Calculated properties

When the (10-10) surface of YRu2 (P63/mmc) (4.5 Å film) is calculated with r2SCAN meta-GGA, the average nearest-neighbor distance is 2.618 Å, the film thickness (nucleus to nucleus) is 3.289 Å and the min. internuclear distance is 2.281 Å.
We ran r2SCAN meta-GGA on the (100) surface of In4GaN5 (Imm2) (6.9 Å film) and found that its conduction band minimum below the vacuum level is 4.54 eV.
We ran LDA (VWN) on PbSSnTe (Pmmm) (remark: doubtful: it includes the strain energy of another functional's geometry) and found that its formation energy referenced to the P4/mmm phases of PbSnS2 and PbSnTe2 is 86.24 meV/atom.
When the CaRbSb (100) surface (P4/nmm) (film thickness 10.7 Å) is calculated with r2SCAN meta-GGA, the conduction band minimum below the vacuum level is 1.92 eV.
When Co7Rh3 (Amm2) is calculated with HSE06 hybrid DFT, the magnetic moment is 1.60 μB per atom.
When a neutral H_{i} center in Pd5Pt (C2/m) (36 atoms per supercell) is calculated with r2SCAN meta-GGA, the near-Fermi-level density of states (DOS, window half-width ≈ 0.4 eV) is 1.598 states/eV per atom.
When the (101) facet of europium oxybromide (EuOBr) (P4/nmm) (film thickness 10.6 Å) is calculated with HSE06 hybrid DFT, the ionization energy is 4.98 eV.
When a neutral Y_{Bi} center (site 2 of 4) in Bi8Rh3Y4 (P-4m2) (relative to the pure elements, supercell of 30 atoms) is calculated with r2SCAN+SOC (remark: doubtful: it includes the strain energy of another functional's geometry), the formation energy is -0.35 eV.
When a Rb_{Cs} center in Cl6Cs2HgPd (I4/mmm) (1 out of 6) is calculated with RS-DDH, the theoretical largest eigenvalue gap in the neighborhood of the Fermi level is 3.010 eV and the theoretical highest occupied to lowest unoccupied eigenvalue gap is 3.010 eV.
When a Cs_{Rb} center in NaO6RbTa2 (P4/mmm) (1 out of 4) is calculated with r2SCAN meta-GGA, the unit-cell parameter a is 4.004 Å, the cell length c is 7.998 Å, the mean distance between the dopant and its 12 nearest neighbours is 2.903 Å and the change in average atomic volume is 0.703 %.
We ran r2SCAN+SOC on a Zr_{W} center in hexagonal tungsten mononitride (P-6m2) (1 out of 18) and found that its near-Fermi-level density of states (DOS, window half-width ≈ 0.4 eV) is 0.494 states/eV per atom.
When the (0001) surface of CaIrO3 (R-3) (9.7 Å film) is calculated with PBEsol+SOC (remark: doubtful: it includes the strain energy of another functional's geometry), the surface formation energy is 0.62 J/m².